Simulation summary

compound	case	theory	remark	result
the reaction MoH2Cp2* + H* → MoH2(Cp)* + CpH* on Mo(321) precovered with 10.8 H per nm²	1.67 nm² cell	optB88-vdW//rev-vdW-DF2	the same calculation in rev-vdW-DF2 missed its lab check on clean surfaces' barriers; an adsorbate's ring lies on the surface, and has nearly left its metal; a lower path, on which other bonds change too, may exist; only an estimate, as no saddle converged	barrier height from the separately adsorbed reactants 1.86 eV
Mg_4 cluster on α-cristobalite SiO2(101) with 4.9 single silanols per nm²	minimum-energy piled-up or vertical arrangement	r2SCAN+rVV10	-	d_min(Mg-Mg) in the cluster 2.92 angstrom; distance to the nearest surface O atom 2.16 angstrom; cluster net charge from Bader analysis 0.38 e; net spin magnetisation of the cluster by Hirshfeld partitioning 0.0 μB; binding energy of the cluster to the surface, relative to the free cluster in the same frozen geometry (positive if bound) 1.01 eV
m-ZrO2	Be incorporated on the Zr sublattice (BeZr), spin-polarized, total moment 1 μB at charge state -1 and 0 μB at charge state -2	HSE06 hybrid DFT	it has rearranged away from the named sites; one charge is never the lowest (negative U); the host also self-traps holes; from an extrapolated curve; such barriers missed their lab check, and real ones can be far lower	classical barrier for hole capture at charge state -2 (configuration-coordinate diagram) 0.01 eV; non-radiative hole-capture barrier by Marcus theory, starting from charge state -2 0.03 eV
(2×1) Si(001) with H termination everywhere else	band of the rock of GeH2 bonded to two Ge (mixed with the rock of GeH3 bonded to Ge; one mode per cell) at the reacting site after the step Ge2H6(g) → Ge2H5* + H* (at the two atoms of one dimer (bare Ge and bare Ge)), cell covering 2.4 square nanometres	DFT (PBEsol)	not checked against measurements; the product may have lower forms; rough, from few k-points	total in-plane IR intensity per cell (both components added) 4.7 km/mol
the gas-phase insertion BCl3 + SiF2 → BCl2SiClF2	-	ωB97M-V//ωB97X-D3(BJ)	-	ΔG of reaction at 400 °C and 1 bar -22.3 kJ mol⁻¹
reaction NiCp(NO)* → Ni(cyclo[CCHCHCHCH])(NO)* + H* on Al/Ni-terminated NiAl(110) precovered with 4.3 C2H5 per nm²	0.94 nm² of surface per periodic cell	r2SCAN+rVV10//rev-vdW-DF2	the same calculation in rev-vdW-DF2 missed its lab check on clean surfaces' barriers; the layer rearranges into a higher form than its reference, and a lower one may exist; the barrier may be too high, as the path starts above the reactants' lowest state	forward activation barrier from the adsorbed reactant 1.83 eV
orthorhombic Hf0.5Zr0.5O2(100) on amorphous SiO2	Zr atom (bonded to 6 O at 2.07 to 2.28 Å; 2.2 Å from the defect's centre; 4.0 Å into the orthorhombic Hf0.5Zr0.5O2 from the interface) at an O vacancy (charge +1; spin moment 1 μB; 4.5 Å into the orthorhombic Hf0.5Zr0.5O2 from the interface) in a stack	HSE06 ΔSCF	atoms' shifts narrowly missed their lab check; one small model of the interface; the alloy is an ordered stand-in; the mean of any spin-split line; includes a move of the unpaired electrons, which photoemission may not show	Zr 3d CLS referenced to the mean line inside the orthorhombic Hf0.5Zr0.5O2 without the defect -0.71 eV
monoclinic Ga2O3	Li–Ca defect pair (Li_{i}–Ca_{Ga}), charge +1, spin 1/2, on the Ga site with 6 O at a mean 2.00 Å, about C1 symmetry, nucleus: Ca with 6 O at 2.14 to 2.31 Å, part of the defect, 2.31 Å from the atom with the most spin	r2SCAN on HSE06 geometries	the isotropic part lacks core polarization	⁴³Ca Fermi contact coupling 2.66 MHz; anisotropic ⁴³Ca hyperfine constant b (A∥ = a + 2b) -0.37 MHz